Computed values

HSE06 on r2SCAN+rVV10 geometries gives a free-standing (100) film of 6 cation layers cut from antipolar orthorhombic (Pbca) ZrO2 (indexed on a 10.1 × 5.3 × 5.1 Å cell, with 1 HF taken up on each face per 27 Å² cell) (remark: not checked against measurements) a surface energy γ (mean of both faces, relative to the crystal and free HF at 0 K) of 0.5 J m-2, a ΔE vs. bulk m-phase (P21/c) and free HF at 0 K of 181.1 meV per cation, a bulk energy difference ΔE, parent phase minus monoclinic (P21/c) phase of 55.1 meV per cation and a binding energy per adsorbed HF relative to the pristine film (negative for favorable binding) of -2.170 eV.
PBEsol on r2SCAN+rVV10 geometries gives a self-supporting (110)-cut sheet of orthorhombic HfO2 (polar space group Pmn2_1, No. 31) made up of 5 layers of cations (hkl for a 3.4 × 5.1 × 3.8 Å cell, ε_biax = -3%, bare) (remark: not checked against measurements) a surface energy γ (mean of both faces, relative to the equally strained crystal) of 1.1 J m-2, an energy above the unstrained bulk P21/c phase of 487.5 meV per cation, an energy of the equally strained parent crystal relative to the unstrained bulk monoclinic (P21/c) phase of 175.6 meV per cation and an abs(E_vac(top face) − E_vac(bottom face)) of 0.00 eV.
r2SCAN+rVV10 gives a vacuum-separated Hf0.5Zr0.5O2 (-111) slab containing 2 cation layers and constructed from the monoclinic structure (space group P21/c) (Hf and Zr ordered on alternating planes, unpassivated) (remark: not checked against measurements) a surface energy γ (mean of both faces) of 1.4 J m-2, an excess energy over the monoclinic bulk crystal (space group P21/c) of 949.7 meV per cation and an abs(E_vac(top face) − E_vac(bottom face)) of 0.05 eV.